Task: estimate the r2SCAN+rVV10 result for a ferroelectric Pca2_1 Hf0.5Zr0.5O2(111) film sandwiched between Ru(0001) electrodes under short-circuit conditions (6 cation planes thick, ordered alloy, hcp Ru strained to fit the film, abrupt single-domain model, polarization counted from cubic fluorite, polarized from bottom to top, with one O vacancy just above cation plane 4 from the bottom (by its place in the cubic fluorite), on a site that is threefold in the bulk, one per 45 Å², neutral cell, planes counted from the interface that the polarization points away from) (remark: not checked against measurements).
Answer: energy shift of the bands in cation layer 1 upon defect formation (EF set to zero) -0.08 eV, energy shift of the bands in cation layer 2 upon defect formation (EF set to zero) -0.20 eV, energy shift of the bands in cation layer 3 upon defect formation (EF set to zero) -0.36 eV, energy shift of the bands in cation layer 4 upon defect formation (EF set to zero) -0.39 eV, energy shift of the bands in cation layer 5 upon defect formation (EF set to zero) -0.28 eV and energy shift of the bands in cation layer 6 upon defect formation (EF set to zero) -0.05 eV

Q: What does r2SCAN+rVV10 give for a shorted capacitor of wurtzite Al0.67Sc0.33N (0001) between Si-ended CoSi2(111) electrodes (8 cation planes thick, ordered alloy with zigzag chains of the rarer cation, fluorite-type CoSi2 strained to fit the film, abrupt single-domain model, polarized from bottom to top, with one N moved from the film's outermost layer into the electrode at the bottom interface, one per 83 Å², neutral cell, planes counted from the interface that the polarization points away from) (remark: not checked against measurements; an electrode reconstructed)?
A: The energy shift of the bands in cation layer 1 upon defect formation (EF set to zero) is -0.12 eV, the energy shift of the bands in cation layer 2 upon defect formation (EF set to zero) is -0.08 eV, the energy shift of the bands in cation layer 3 upon defect formation (EF set to zero) is -0.07 eV, the energy shift of the bands in cation layer 4 upon defect formation (EF set to zero) is -0.06 eV, the energy shift of the bands in cation layer 5 upon defect formation (EF set to zero) is -0.04 eV and the energy shift of the bands in cation layer 6 upon defect formation (EF set to zero) is -0.03 eV.

Q: What does r2SCAN+rVV10 give for a ferroelectric Pca2_1 Hf0.5Zr0.5O2(001) film sandwiched between Mo(110) electrodes under short-circuit conditions (8 cation planes thick, ordered alloy, bcc Mo strained to fit the film, abrupt single-domain model, polarization counted from cubic fluorite, polarized from bottom to top, with one O vacancy between cation planes 4 and 5 from the bottom, on a site that is fourfold in the bulk, one per 79 Å², neutral cell, planes counted from the interface that the polarization points away from) (remark: not checked against measurements)?
A: The energy shift of the bands in cation layer 1 upon defect formation (EF set to zero) is 0.00 eV, the energy shift of the bands in cation layer 2 upon defect formation (EF set to zero) is 0.01 eV, the energy shift of the bands in cation layer 3 upon defect formation (EF set to zero) is 0.01 eV, the energy shift of the bands in cation layer 4 upon defect formation (EF set to zero) is 0.10 eV, the energy shift of the bands in cation layer 5 upon defect formation (EF set to zero) is 0.11 eV and the energy shift of the bands in cation layer 6 upon defect formation (EF set to zero) is 0.01 eV.

Task: estimate the r2SCAN+rVV10 result for a shorted capacitor of polar (Pca21) Hf0.5Zr0.5O2 (001) between Si-ended MoSi2(001) electrodes (8 cation planes thick, ordered alloy, tetragonal MoSi2 strained to fit the film, abrupt single-domain model, polarization counted from cubic fluorite, polarized from bottom to top, with one O moved from the film's outermost layer into the electrode at the top interface, one per 53 Å², neutral cell, planes counted from the interface that the polarization points away from) (remark: not checked against measurements).
Answer: energy shift of the bands in cation layer 1 upon defect formation (EF set to zero) -0.11 eV, energy shift of the bands in cation layer 2 upon defect formation (EF set to zero) -0.22 eV, energy shift of the bands in cation layer 3 upon defect formation (EF set to zero) -0.33 eV, energy shift of the bands in cation layer 4 upon defect formation (EF set to zero) -0.43 eV, energy shift of the bands in cation layer 5 upon defect formation (EF set to zero) -0.52 eV and energy shift of the bands in cation layer 6 upon defect formation (EF set to zero) -0.60 eV

Task: estimate the r2SCAN+rVV10 result for (0001)-oriented wurtzite AlN between shorted (111)-oriented aluminum electrodes (8 cation planes thick, fcc Al strained to fit the film, abrupt single-domain model, polarized from bottom to top, with one N moved from the film's outermost layer into the electrode at the top interface, one per 58 Å², neutral cell, planes counted from the interface that the polarization points away from) (remark: not checked against measurements; an electrode reconstructed).
Answer: energy shift of the bands in cation layer 1 upon defect formation (EF set to zero) -0.03 eV, energy shift of the bands in cation layer 2 upon defect formation (EF set to zero) -0.06 eV, energy shift of the bands in cation layer 3 upon defect formation (EF set to zero) -0.08 eV, energy shift of the bands in cation layer 4 upon defect formation (EF set to zero) -0.10 eV, energy shift of the bands in cation layer 5 upon defect formation (EF set to zero) -0.14 eV and energy shift of the bands in cation layer 6 upon defect formation (EF set to zero) -0.17 eV